crystal, system, method, remark, result
Ge(111):H (1 H per top Ge), "etch step (*Ge)SiH2F + H2O(g) → *GeH + SiH2F(OH)(g) (H2O breaking the last Si-Ge back bond), 1.25 nm² supercell", RPBE//r²SCAN+rVV10, r2SCAN+rVV10 missed its lab check on barriers, "activation barrier relative to the adsorbed reactants 0.97 eV; ETS (relative to separated reactants) 1.08 eV; reverse activation energy relative to the adsorbed products 1.73 eV; overall activation energy (maximum energy rise from any state to any later state, desorption included) 1.08 eV"
the gas-phase reaction B(nBu)Cl2 → BCl2 + nBu, -, a collision-limit estimate on PBE0-D3(BJ), not checked against measurements, log₁₀ of the upper-bound high-pressure-limit rate coefficient in s⁻¹ at 200 °C -26.1; log₁₀ of the upper-bound high-pressure-limit rate coefficient in s⁻¹ at 300 °C -18.1; log₁₀ of the upper-bound high-pressure-limit rate coefficient in s⁻¹ at 400 °C -12.4
attack of OH⁻(aq) that breaks the Hf–O bond of Hf(OH)3-OSi(OH)3 (a cluster representing hafnium silicate), hydrolysis in 1 M etchant with 3 extra explicit solvent waters, r²SCAN-D4/SMD//B3LYP-D4, "this method missed its lab check; the metal has fewer neighbors than in many solids, so may react far more easily than its film; the metal may hold too few waters; ωB97M-V's barriers on metals are below measured ones; forms with a further bridge, which can be much lower, were left out", ΔG‡ at 25 °C (maximum rise in G from the reactants or any prior minimum) 46.7 kJ mol⁻¹; decadic logarithm of the Eyring–Polanyi rate per bond in s⁻¹ at 25 °C with etchant at 1 mol dm⁻³ 4.6
"amorphous mixed oxide of indium, gallium and zinc in the atomic proportions 10:1:1", "O atom (bonded to 4 In; to 3 In without the defect; 3.52 Å from the defect) at an O vacancy (charge 0; the missing O was bonded to 3 In; nearest metals In at 1.7 Å, In at 2.1 Å, In at 2.1 Å, In at 3.1 Å and In at 3.6 Å)", r²SCAN, not checked against measurements; a learned potential made the glass; with the core hole its sign may differ, initial-state O 1s core-level binding energy shift relative to the O average in the defect-free film 0.14 eV; change in the atom's initial-state O 1s binding energy on introducing the defect 0.15 eV
gas-phase dissociation ScCl2(OiPr) → ScCl(OiPr) + Cl, -, PBE0-D3(BJ)//ωB97X-D3(BJ), not checked against measurements, energy required to break the bond at T = 0 K 5.20 eV
a free-standing (011) film of 8 cation layers cut from monoclinic (P21/c) HfO2, bare, r²SCAN+rVV10, not checked against measurements, specific surface energy (mean of both faces) 1.98 J/m2; energy above the bulk monoclinic (P21/c) polymorph 576.9 meV per cation; absolute vacuum-level difference between the two surfaces 0.00 eV
H-covered Si(001)-2×1, "band of the scissor of SiH2 bonded to two Si (2 modes per cell) at the reacting site before the step H* + H* → H2(g) (with one atom from each of two neighbouring top atoms that aren't dimerised (SiH-H and SiH-H); each site atom also has an outer H), 2.4 nm² cell", GGA-PBEsol, -, intensity-weighted average harmonic wavenumber 852 cm^-1
NaNbO3 (defect pyrochlore), relaxed to zero stress, LDA, not checked against measurements; the defect-pyrochlore cell is probably only metastable; the defect-pyrochlore cell's phonons weren't tested, excess energy over the perovskite form 641.9 meV per formula unit